Within r2SCAN on HSE06 geometries, N on O's site next to Sn on Hf's site in monoclinic HfO2 (P21/c) (charge +2, spin 1/2, on the O site with 3 Hf at a mean 2.08 Å, about C1 symmetry, nucleus: O with 3 Hf at 2.05 to 2.11 Å, 2.71 Å from the atom with the most spin) (remark: in a test radical the isotropic part was over 25% off the all-electron value) is found to have an isotropic ¹⁷O HFCC of -10.4 MHz and an A_dip(¹⁷O) (A∥ = A_iso + 2A_dip) of -5.47 MHz.
A pair made of a substitutional germanium impurity at the aluminum site and a substitutional germanium impurity at the aluminum site in alpha-Al2O3 (charge +1, spin 1/2, about C3 symmetry, nucleus: O with 3 Al at 1.85 to 2.00 Å and 1 Ge at 1.89 Å, 1.89 Å from the atom with the most spin, mean of 3 alike) was studied in hybrid DFT (HSE06) (remark: this charge is never the stable one), where its isotropic ¹⁷O HFCC equals -125 MHz, its A_dip(¹⁷O) (A∥ = A_iso + 2A_dip) equals -18.8 MHz, its Voronoi spin population of the atom equals 0.110 electrons, its l = 0 projected spin population in the atom's PAW sphere equals 0.014 electrons and its integrated p spin density inside the atomic PAW sphere equals 0.088 electrons.
A pair made of an oxygen monovacancy and a substitutional titanium impurity at the zirconium site in m-ZrO2 (charge -1, spin 1/2, on the O site with 3 Zr at a mean 2.09 Å, about C1 symmetry, nucleus: O with 3 Zr at 2.12 to 2.26 Å and 1 Ti at 2.18 Å, 2.18 Å from the atom with the most spin) was studied in DD-PBE0 on HSE06 geometries, where its isotropic ¹⁷O HFCC equals 2.63 MHz, its A_dip(¹⁷O) (A∥ = A_iso + 2A_dip) equals 1.98 MHz and its Voronoi spin population of the atom equals 0.017 electrons.
Within PBEsol on HSE06 geometries, a pair made of a substitutional gallium impurity at the hafnium site and a substitutional fluorine impurity at the oxygen site in HfZrO4 (Pc) (polar orthorhombic phase, Hf and Zr in alternate (001) planes, charge -1, spin 1/2, on the O site with 2 Hf and 1 Zr at a mean 2.11 Å, about C1 symmetry, nucleus: O with 2 Zr at 2.07 to 2.14 Å and 1 Hf at 2.10 Å, 2.77 Å from the atom with the most spin) (remark: this charge is never the stable one) is found to have an isotropic ¹⁷O HFCC of -33.8 MHz, an A_dip(¹⁷O) (A∥ = A_iso + 2A_dip) of -3.24 MHz, a ¹⁷O quadrupolar coupling constant C_Q of 1.02 MHz and a Voronoi spin population of the atom of 0.045 electrons.
Within DD-PBE0 on HSE06 geometries, a pair made of sodium in an interstitial position and a substitutional germanium impurity at the silicon site in alpha-quartz SiO2 (P3221) (charge 0, spin 1/2, about C1 symmetry, nucleus: O with 1 Si at 1.60 Å, 1 Ge at 1.91 Å and 1 Na at 2.41 Å, 1.91 Å from the atom with the most spin) (remark: this charge is never the stable one) is found to have an isotropic ¹⁷O HFCC of -133 MHz, an A_dip(¹⁷O) (A∥ = A_iso + 2A_dip) of -28.5 MHz, a ¹⁷O quadrupolar coupling constant C_Q of 4.19 MHz and a Voronoi spin population of the atom of 0.173 electrons.
A pair made of a substitutional sulfur impurity at the oxygen site and a substitutional iron impurity at the gallium site in monoclinic Ga2O3 (charge 0, spin 5/2, on the O site with 3 Ga at a mean 1.91 Å and the Ga site with 6 O at a mean 2.00 Å, about C1 symmetry, nucleus: O with 3 Ga at 1.86 to 2.10 Å and 1 Fe at 2.15 Å, 2.15 Å from the atom with the most spin) was studied in hybrid DFT (HSE06), where its isotropic ¹⁷O HFCC equals -10.3 MHz, its A_dip(¹⁷O) (A∥ = A_iso + 2A_dip) equals -2.55 MHz, its ¹⁷O quadrupolar coupling constant C_Q equals -2.28 MHz, its asymmetry parameter η equals 0.32, its Voronoi spin population of the atom equals 0.072 electrons and its l = 0 projected spin population in the atom's PAW sphere equals 0.006 electrons.